Simulation summary

Calculations on In at the Σ9 (221)[1-10] symmetric tilt grain boundary in fcc Cu (substituting for Cu 1.6 Å from the boundary plane, one solute atom per 0.77 nm²) with DFT (r2SCAN) (remark: this method missed its lab check) yield a solute segregation energy, referenced to a substitutional site in bulk Cu (negative values favour segregation) of -0.31 eV.